tetragonal InAl₃Sb₄ (space group I4/mmm) | AM05 | calculated bandgap energy: 0.00 eV
Be4CdTe5 (space group I-4m2), -0.8% uniaxial strain along [001] | HISS | calculated bandgap energy: 2.69 eV
TiAs2S6 (space group R3), -0.75% biaxial strain in the (0001) plane | r²SCAN+D3(BJ) | calculated bandgap energy: 1.35 eV
Mg3ZnO4 (space group P4/nmm), -0.75% biaxial strain in the (001) plane | DD-RSH-CAM | calculated bandgap energy: 6.37 eV
monoclinic SrCa₃Ge₂O₈ (space group Pm) | DFT (LDA) | calculated bandgap energy: 2.63 eV
TiCo4Au (space group F-43m) | r²SCAN+rVV10 (remark: doubtful) | calculated bandgap energy: 0.00 eV
pyrite-type RuSe₂ | HSE12 | calculated bandgap energy: 1.62 eV [experiment: optical gap = 1.0 eV (298 K)]
trigonal YScGaN₃ (space group P3m1) | TASK | calculated bandgap energy: 1.67 eV
trigonal InMnGaF₆ (space group P312), +3% biaxial strain in the (0001) plane | PBEsol0 | calculated bandgap energy: 5.03 eV
zinc-blende CoN, -4.5% uniaxial strain along [110], other dimensions held | rSCAN | calculated bandgap energy: 0.00 eV
rhombohedral GaAlAsSb (space group R3m), -2% biaxial strain in the (0001) plane | DFT (LDA) | calculated bandgap energy: 0.00 eV
CsCl-type CoGa, +3% biaxial strain in the (111) plane, other dimensions held | DFT-r2SCAN | calculated bandgap energy: 0.00 eV
triclinic Si₂MoWO₁₀ (space group P-1) | r²SCAN+D3(BJ) | calculated bandgap energy: 2.41 eV
rhombohedral FrInSe₂ (space group R-3m) | PBEsol+SOC | calculated bandgap energy: 0.74 eV
tetragonal MgScHf₂N (space group P4/mmm) | DFT-PBEsol | calculated bandgap energy: 0.00 eV
Cd3HgSTe3 (space group R3m) | DFT-HSE06 | calculated bandgap energy: 0.61 eV
monoclinic CaGeS₂ (space group Pm), on the lattice of CaGeSe2 | DFT-r2SCAN | calculated bandgap energy: 1.19 eV
orthorhombic MgRuGa (space group Cmcm) | r²SCAN+SOC | calculated bandgap energy: 0.00 eV
tetragonal Ni₂Cu₂Al (space group I4/mmm), -1% biaxial strain in the (001) plane | DFT-HSE06 (remark: doubtful: it relaxed to a cell whose proportions differ from the given one's by over 8%) | calculated bandgap energy: 0.00 eV
tetragonal Y₂BiO₂ (space group I4/mmm), -2.4% biaxial strain in the (100) plane | DFT-PBEsol | calculated bandgap energy: 0.00 eV [experiment: unstrained Y2BiO2 (I4/mmm): band gap = 0 eV (a metal, no gap)]
tetragonal CsBe₄P₃ (space group P4/mmm), -1% uniaxial strain along [100] | DD-r²SCANH | calculated bandgap energy: 1.67 eV
rhombohedral RbNa₂P (space group R-3m) | DFT-HSE06 | calculated bandgap energy: 0.73 eV
orthorhombic K₂Li₄BiSb (space group Pmm2) | DFT-PBEsol | calculated bandgap energy: 0.58 eV
rhombohedral GaAl₂BP₄ (space group R3m) | r²SCAN+SOC | calculated bandgap energy: 1.19 eV
SrAu3Ag2 (space group P6/mmm) | OFR2 | calculated bandgap energy: 0.00 eV
rhombohedral Ca₂Mg₃Al (space group R-3m) | AM05 | calculated bandgap energy: 0.00 eV
KLiZnTe2 (space group P3m1) | DFT-HSE06 | calculated bandgap energy: 1.68 eV
2H-MoTe₂ (space group P6₃/mmc), at 1 GPa | rev-vdW-DF2 | calculated bandgap energy: 0.57 eV [experiment: MoTe2 (P63/mmc) at ambient pressure: band gap = 1.0 eV (indirect, bulk)]
Al3PAs2 (space group P3m1), at 6 GPa | DFT-HSE06 | calculated bandgap energy: 1.94 eV
MgZnCdBeSe4 (space group I-4) | evGW0@r²SCAN | calculated bandgap energy: 3.40 eV
tetragonal BeNa₂SnS₄ (space group I-4) | B1WC | calculated bandgap energy: 3.42 eV
trigonal HfTi₂S₆ (space group P-31m), -1% biaxial strain in the (0001) plane | HSE06+D3(BJ) | calculated bandgap energy: 0.71 eV